tungstenite (WS2) (P6_3/mmc, no. 194), niobium–hydrogen defect pair (Nb_W–H_i), 2H polytype, at the measured lattice, charge 0, C2v symmetry, local vibrational mode: the 4th highest of 5, mostly of atoms other than the defect's H, in a phonon gap
functional: r2SCAN
kinetic energy distribution (KED) fraction for one niobium atom 1.90 Å from the defect's hydrogen: 0.38
higher of the kinetic energy distribution (KED) fractions for the 2 tungsten atoms 1.83 Å from the defect's hydrogen: 0.14
fraction of the mode's kinetic energy on a W atom 1.83 Å from the defect's H atom (smaller fraction of 2 such atoms): 0.13
modal KE fraction (nearby S, higher value of 2): 0.08
normalised kinetic energy distribution (KED) weight of the S atom contributing less to the mode out of 2 nearby: 0.08